Na2CrIr2S6 (C2/m) was studied in r2SCAN, where its mean atoms-in-molecules (AIM) basin volume for Na equals 9.4 Å3, its mean atoms-in-molecules (AIM) basin volume for Cr equals 10.0 Å3, its mean atoms-in-molecules (AIM) basin volume for Ir equals 15.5 Å3 and its mean atoms-in-molecules (AIM) basin volume for S equals 25.3 Å3.
IrV3O9 (C2/c) was studied in r2SCAN+U, where its mean atoms-in-molecules (AIM) basin volume for Ir equals 12.5 Å3, its mean atoms-in-molecules (AIM) basin volume for V equals 7.9 Å3 and its mean atoms-in-molecules (AIM) basin volume for O equals 16.9 Å3.
Within r2SCAN, Pr2Hf2O5S2 (I4/mmm) is found to have a mean atoms-in-molecules (AIM) basin volume for Pr of 17.3 Å3, a mean atoms-in-molecules (AIM) basin volume for Hf of 10.9 Å3, a mean atoms-in-molecules (AIM) basin volume for O of 16.2 Å3 and a mean atoms-in-molecules (AIM) basin volume for S of 25.5 Å3.
Within r2SCAN, L12 CoPt3 is found to have a mean atoms-in-molecules (AIM) basin volume for Co of 9.7 Å3 and a mean atoms-in-molecules (AIM) basin volume for Pt of 16.1 Å3.
Within r2SCAN, Mn2Pd2PtCu2 (C2/m) is found to have a mean atoms-in-molecules (AIM) basin volume for Mn of 10.7 Å3, a mean atoms-in-molecules (AIM) basin volume for Pd of 16.4 Å3, a mean atoms-in-molecules (AIM) basin volume for Pt of 19.4 Å3 and a mean atoms-in-molecules (AIM) basin volume for Cu of 12.0 Å3.
Ba2GaSn2 (Amm2) was studied in r2SCAN, where its mean atoms-in-molecules (AIM) basin volume for Ba equals 30.1 Å3, its mean atoms-in-molecules (AIM) basin volume for Ga equals 28.1 Å3 and its mean atoms-in-molecules (AIM) basin volume for Sn equals 42.0 Å3.
Mg14ZnAl (P4/mmm) was studied in r2SCAN, where its mean atoms-in-molecules (AIM) basin volume for Mg equals 16.9 Å3, its mean atoms-in-molecules (AIM) basin volume for Zn equals 47.9 Å3 and its mean atoms-in-molecules (AIM) basin volume for Al equals 58.6 Å3.
Within r2SCAN, Rb2KInF6 (I4/m) is found to have a mean atoms-in-molecules (AIM) basin volume for Rb of 27.2 Å3, a mean atoms-in-molecules (AIM) basin volume for K of 18.3 Å3, a mean atoms-in-molecules (AIM) basin volume for In of 11.0 Å3 and a mean atoms-in-molecules (AIM) basin volume for F of 17.2 Å3.
Within r2SCAN, Ca2LaPt9 (R-3m) is found to have a mean atoms-in-molecules (AIM) basin volume for Ca of 12.7 Å3, a mean atoms-in-molecules (AIM) basin volume for La of 20.0 Å3 and a mean atoms-in-molecules (AIM) basin volume for Pt of 19.8 Å3.
Within r2SCAN, Ti2MnPtSb2 (R3m) is found to have a mean atoms-in-molecules (AIM) basin volume for Ti of 11.8 Å3, a mean atoms-in-molecules (AIM) basin volume for Mn of 15.3 Å3, a mean atoms-in-molecules (AIM) basin volume for Pt of 24.8 Å3 and a mean atoms-in-molecules (AIM) basin volume for Sb of 25.8 Å3.
Within r2SCAN+rVV10, CsPbAcSe3 (P2_1/m) is found to have a mean atoms-in-molecules (AIM) basin volume for Cs of 40.3 Å3, a mean atoms-in-molecules (AIM) basin volume for Pb of 29.3 Å3, a mean atoms-in-molecules (AIM) basin volume for Ac of 26.2 Å3 and a mean atoms-in-molecules (AIM) basin volume for Se of 42.9 Å3.
Within r2SCAN, CaTiO3 (calcium titanate) (Cmcm) is found to have a mean atoms-in-molecules (AIM) basin volume for Ca of 11.5 Å3, a mean atoms-in-molecules (AIM) basin volume for Ti of 6.6 Å3 and a mean atoms-in-molecules (AIM) basin volume for O of 12.6 Å3.
Cs2RbCoF6 (Immm) was studied in r2SCAN+U, where its mean atoms-in-molecules (AIM) basin volume for Cs equals 35.0 Å3, its mean atoms-in-molecules (AIM) basin volume for Rb equals 23.2 Å3, its mean atoms-in-molecules (AIM) basin volume for Co equals 7.2 Å3 and its mean atoms-in-molecules (AIM) basin volume for F equals 15.5 Å3.
Mo4Rh3Pt2 (C2/m) was studied in r2SCAN, where its mean atoms-in-molecules (AIM) basin volume for Mo equals 13.2 Å3, its mean atoms-in-molecules (AIM) basin volume for Rh equals 15.0 Å3 and its mean atoms-in-molecules (AIM) basin volume for Pt equals 17.3 Å3.
BaCaLa2Co (P4/mmm) was studied in r2SCAN, where its mean atoms-in-molecules (AIM) basin volume for Ba equals 41.2 Å3, its mean atoms-in-molecules (AIM) basin volume for Ca equals 19.9 Å3, its mean atoms-in-molecules (AIM) basin volume for La equals 41.4 Å3 and its mean atoms-in-molecules (AIM) basin volume for Co equals 37.1 Å3.
Within r2SCAN, PuRuGaH2 (Cmcm) is found to have a mean atoms-in-molecules (AIM) basin volume for Pu of 19.1 Å3, a mean atoms-in-molecules (AIM) basin volume for Ru of 17.4 Å3, a mean atoms-in-molecules (AIM) basin volume for Ga of 15.8 Å3 and a mean atoms-in-molecules (AIM) basin volume for H of 5.0 Å3.
Ti4AuZn3 (Pmma) was studied in r2SCAN, where its mean atoms-in-molecules (AIM) basin volume for Ti equals 12.0 Å3, its mean atoms-in-molecules (AIM) basin volume for Au equals 24.9 Å3 and its mean atoms-in-molecules (AIM) basin volume for Zn equals 17.8 Å3.
C13H14N4O3S (P-1) was studied in r2SCAN+rVV10, where its mean atoms-in-molecules (AIM) basin volume for C equals 9.2 Å3, its mean atoms-in-molecules (AIM) basin volume for H equals 5.6 Å3, its mean atoms-in-molecules (AIM) basin volume for O equals 19.2 Å3, its mean atoms-in-molecules (AIM) basin volume for N equals 15.3 Å3 and its mean atoms-in-molecules (AIM) basin volume for S equals 5.7 Å3.
Within r2SCAN, MnPt2Au6 (C2/m) is found to have a mean atoms-in-molecules (AIM) basin volume for Mn of 10.4 Å3, a mean atoms-in-molecules (AIM) basin volume for Pt of 17.8 Å3 and a mean atoms-in-molecules (AIM) basin volume for Au of 17.4 Å3.
Within r2SCAN+rVV10, V2CTe2 (R-3m) is found to have a mean atoms-in-molecules (AIM) basin volume for V of 9.1 Å3, a mean atoms-in-molecules (AIM) basin volume for C of 12.2 Å3 and a mean atoms-in-molecules (AIM) basin volume for Te of 29.2 Å3.
Within r2SCAN, YbPdP (I4_1md) is found to have a mean atoms-in-molecules (AIM) basin volume for Yb of 15.5 Å3, a mean atoms-in-molecules (AIM) basin volume for Pd of 20.7 Å3 and a mean atoms-in-molecules (AIM) basin volume for P of 21.0 Å3.
SrBr2 (strontium bromide) (Pnma) was studied in r2SCAN+rVV10, where its mean atoms-in-molecules (AIM) basin volume for Sr equals 19.5 Å3 and its mean atoms-in-molecules (AIM) basin volume for Br equals 40.4 Å3.
Within r2SCAN+rVV10, LaYGeSe (R3m) is found to have a mean atoms-in-molecules (AIM) basin volume for La of 23.2 Å3, a mean atoms-in-molecules (AIM) basin volume for Y of 16.6 Å3, a mean atoms-in-molecules (AIM) basin volume for Ge of 35.1 Å3 and a mean atoms-in-molecules (AIM) basin volume for Se of 34.1 Å3.
Na5Gd4Si4O16F (I-4) was studied in r2SCAN, where its mean atoms-in-molecules (AIM) basin volume for Na equals 8.7 Å3, its mean atoms-in-molecules (AIM) basin volume for Gd equals 13.8 Å3, its mean atoms-in-molecules (AIM) basin volume for Si equals 2.8 Å3, its mean atoms-in-molecules (AIM) basin volume for O equals 15.6 Å3 and its mean atoms-in-molecules (AIM) basin volume for F equals 12.0 Å3.
Within r2SCAN, MgGa2Sn (P4/mmm) is found to have a mean atoms-in-molecules (AIM) basin volume for Mg of 7.0 Å3, a mean atoms-in-molecules (AIM) basin volume for Ga of 23.4 Å3 and a mean atoms-in-molecules (AIM) basin volume for Sn of 28.3 Å3.
Li4RhHfO6 (C2) was studied in r2SCAN, where its mean atoms-in-molecules (AIM) basin volume for Li equals 3.0 Å3, its mean atoms-in-molecules (AIM) basin volume for Rh equals 10.8 Å3, its mean atoms-in-molecules (AIM) basin volume for Hf equals 9.7 Å3 and its mean atoms-in-molecules (AIM) basin volume for O equals 13.5 Å3.
Within r2SCAN, KHg(OCN)3 (Pnma) is found to have a mean atoms-in-molecules (AIM) basin volume for K of 19.7 Å3, a mean atoms-in-molecules (AIM) basin volume for Hg of 20.7 Å3, a mean atoms-in-molecules (AIM) basin volume for C of 6.6 Å3, a mean atoms-in-molecules (AIM) basin volume for O of 20.2 Å3 and a mean atoms-in-molecules (AIM) basin volume for N of 18.3 Å3.
PdPt4Sb2 (P4/mmm) was studied in r2SCAN, where its mean atoms-in-molecules (AIM) basin volume for Pd equals 15.1 Å3, its mean atoms-in-molecules (AIM) basin volume for Pt equals 19.0 Å3 and its mean atoms-in-molecules (AIM) basin volume for Sb equals 16.3 Å3.
Within r2SCAN+U+rVV10, Co(AsF6)2 (cobalt(II) hexafluoroarsenate) (P-1) is found to have a mean atoms-in-molecules (AIM) basin volume for Co of 9.2 Å3, a mean atoms-in-molecules (AIM) basin volume for As of 5.1 Å3 and a mean atoms-in-molecules (AIM) basin volume for F of 13.1 Å3.
Pd8Ga2Sn (C2/m) was studied in r2SCAN, where its mean atoms-in-molecules (AIM) basin volume for Pd equals 16.2 Å3, its mean atoms-in-molecules (AIM) basin volume for Ga equals 11.3 Å3 and its mean atoms-in-molecules (AIM) basin volume for Sn equals 16.0 Å3.
Within r2SCAN, ZrTa3Co2 (Fmm2) is found to have a mean atoms-in-molecules (AIM) basin volume for Zr of 13.9 Å3, a mean atoms-in-molecules (AIM) basin volume for Ta of 17.2 Å3 and a mean atoms-in-molecules (AIM) basin volume for Co of 14.9 Å3.
Ra2AcNbO6 (C2/m) was studied in r2SCAN, where its mean atoms-in-molecules (AIM) basin volume for Ra equals 27.2 Å3, its mean atoms-in-molecules (AIM) basin volume for Ac equals 20.6 Å3, its mean atoms-in-molecules (AIM) basin volume for Nb equals 8.9 Å3 and its mean atoms-in-molecules (AIM) basin volume for O equals 14.9 Å3.